crystal  space group  case  method  remark  result
Ba2GeS4Sn  -  two-dimensional crystal  HSE06@PBE  doubtful  E_vac − E_VBM 2.9 eV
trigonal BLiS2  P3m1  +2% uniaxial strain parallel to [0001]  LDA  -  cell length a 3.280 Å; lattice constant c 6.249 Å; ρ_calc 2.335 g/cm³; mean nearest-neighbour (NN) spacing 1.952 Å; shortest B nearest-neighbour distance 1.757 Å; largest B–ligand distance in the first coordination shell 1.757 Å
BiSbSnTe4  -  two-dimensional crystal, in-plane uniaxial ε = +3%, ⊥ shortest lattice translation, other dimensions kept constant  LAK  doubtful  E_vac − E_VBM 5.1 eV
MgO4Sn3  -  two-dimensional crystal, in-plane strain: +0.75%, biaxial  PBEsol  -  mean nearest-neighbour (NN) spacing 2.096 Å; thickness t measured between outermost atomic centres 2.344 Å; largest Sn–ligand distance in the first coordination shell 2.252 Å